First-principles data

| Formula | Symmetry | System | Theory | Remark | Result |
|---|---|---|---|---|---|
| rocksalt SnSb | - | r²SCAN geometry | DFT-HSE06 | without dispersion, so weakly bound layers or chains may lie too far apart | average carrier speed at the Fermi level 16.4 ×10⁵ m/s |
| the gas-phase reaction Bi(NiPr2)3 → BiH(NiPr2)2 + iPrN=CMe2 | - | - | PBE0-D3(BJ) | not checked against measurements | one-step enthalpy of the transition state relative to the reactants at 298 K 170.5 kJ mol⁻¹; activation entropy ΔS‡ at T = 298 K and p = 1 bar for a single step 3 J/(mol K) |
| removal of one chlorine atom from an isolated TaCl₄(O₂CH) molecule to leave TaCl₃(O₂CH) | - | - | ωB97M-V//ωB97X-D3(BJ) | not checked against measurements | BDE(0 K) 3.75 eV |
| wurtzite-type GaN with indium substituted on 33.3% of the cation sites | - | single-domain (0001) epitaxial film, -1% biaxial strain, alloy modeled by one Ga₃₂In₁₆N₄₈ SQS | r2SCAN+rVV10 | not checked against measurements | piezoelectric tensor component e33 0.85 C/m2; piezoelectric tensor component e31 -0.60 C/m2; piezoelectric tensor component e15 -0.42 C/m2; effective e31 of a clamped film -0.86 C/m2 |
| gaseous HfF4(PH3) | - | name: tetrafluoro(phosphine)hafnium | B2GP-PLYP-D3(BJ)//ωB97X-D3(BJ) | not checked against measurements | vertical ionization potential 11.66 eV; adiabatic ionization potential (cation consists of loosely bound fragments) 9.76 eV; electron affinity (adiabatic) 0.17 eV; anion vertical detachment energy 1.26 eV |
| zinc-blende GaAs | F-43m | N on As's site next to a vacancy of As, charge 0, spin 1/2, about C1 symmetry, nucleus: Ga with 3 As at 2.49 to 2.60 Å and 1 Ga at 2.90 Å, 4.12 Å from the atom with the most spin | DD-PBE0 on HSE06 geometries | this charge is never the stable one; the isotropic part lacks core polarization | Fermi contact term for ⁶⁹Ga 279 MHz; Ga-69 dipolar hyperfine constant A_dip (A∥ = A_iso + 2A_dip) 6.25 MHz |
| non-polar orthorhombic (Pbcn) HfO2 with Sc on 6.25% of the cation sites, compensating vacancies on 1.56% of the O sites and uncompensated vacancies on 1.56% of the O sites | - | zero stress, one Hf₃₀Sc₂O₆₂ special quasirandom structure (SQS) | DFT-r2SCAN | not checked against measurements | energy difference from the polar Pca2_1 phase, E − E(Pca2_1) 48.4 meV per formula unit |
| gaseous WO2Cl2 | - | - | PBE0-D3(BJ) | - | dipole moment μ 1.99 D; HOMO energy -9.70 eV; calculated HOMO/LUMO gap, ΔE(H-L) 6.40 eV; vibrational energy at 0 K 24.3 kJ mol⁻¹; absolute entropy at 298 K and standard pressure 344 J/(mol K) |
| amorphous indium gallium zinc oxide (In:Ga:Zn = 10:1:1 in atomic ratio) with interstitial hydrogen | - | number of atoms: 177, sample index: 1 | DFT-HSE06 | a learned potential made the glass; not checked against measurements; the RPA puts such levels lower in energy | (+1/-1) transition level below the conduction band minimum (most stable site for each charge state, hydride only for charge -1) -1.40 eV; energy separation EC − ET for the +1/-1 transition between the lowest-energy sites of the two charge states -1.12 eV |
| ligand-exchange pathway from SiHCl₃ + Al(C₂H₅)₃ to SiHCl₂CH₂CH₃ + Al(C₂H₅)₂Cl in the gas phase | - | - | PBE0-D3(BJ)//ωB97X-D3(BJ) | not checked against measurements | 298 K reaction enthalpy -104.6 kJ mol⁻¹ |
| Si substitutional at the Mo site of freestanding single-layer 2H-MoTe₂ | - | - | r2SCAN+rVV10 | such values missed their lab check | charge-state transition level (2+/+) referenced to the VBM -0.56 eV; charge-state transition level (2+/+) under the CBM 1.73 eV; Fermi-level position of the +2/+1 charge-state transition, with the vacuum level as zero -5.63 eV; charge-state transition level (+/0) referenced to the VBM 0.02 eV; charge-state transition level (+/0) under the CBM 1.16 eV; Fermi-level position of the +1/0 charge-state transition, with the vacuum level as zero -5.06 eV |
| amorphous indium gallium zinc oxide (In:Ga:Zn = 2:1:3 in atomic ratio) with interstitial hydrogen | - | charge -1, as a hydroxyl whose O is bonded to Zn at 2.23 Å, Zn at 2.28 Å, In at 2.35 Å, In at 2.44 Å, with the next O 2.93 Å from H | DFT-r2SCAN | a learned potential made the glass; this method's wavenumbers just missed their lab check | ω(O-H), harmonic stretch 3574 cm-1; O-H bond length 0.974 Å; net charge on H by Bader partitioning 0.53 e |
| AlP | F4̄3m | shifted (110) antiphase boundary, sheared in-plane away from the ideal structure, repeat length 30 Å | HSE06 on r2SCAN geometries | not checked against measurements; a shift away from the gap comes only from the repetition | calculated band gap reduction 0.181 eV; VBM shift relative to the perfect crystal 0.217 eV; conduction band minimum relative to that of the pristine bulk 0.036 eV |
| free-standing (001) slab of polar orthorhombic (Pca21) Hf₀.₅Zr₀.₅O₂ with 6 cation layers | - | polar axis c, Hf and Zr in alternate planes, at +1.5% biaxial strain, with 1 × (OH⁻ added on the positive face and H⁺ added on the negative face) per 27 Å² cell | r2SCAN on r2SCAN+rVV10 geometries | not checked against measurements; rough, as the bare film leaves this phase | adsorption energy ΔE_ads of H₂O on the bare slab, normalized per pair of surface charges added (negative if stabilizing) -1.196 eV |
| monoclinic ZrO₂ | P2₁/c | interstitial Sn, in the energetically most favorable arrangement on its migration route | DFT-r2SCAN | not checked against measurements | lowest eigenvalue of the elastic dipole tensor in charge state +4, with the Fermi level at the VBM (positive for lattice expansion) 4.4 eV; second-largest principal value of the elastic dipole tensor Pij at q = +4 with the Fermi level at the valence band edge (positive sign for expansion) 21.7 eV; P_max(q = +4, EF = E_VBM), largest eigenvalue of the elastic dipole tensor (positive = expansion) 33.9 eV |
| m-phase ZrO₂ (P21/c) containing barium at 3.12% and tantalum at 6.25% of all cations | - | zero stress, one Zr₂₉Ta₂BaO₆₄ special quasirandom structure (SQS) | r2SCAN+rVV10 | - | effective CN of O 3.3; mean bond length at O sites 2.137 Å |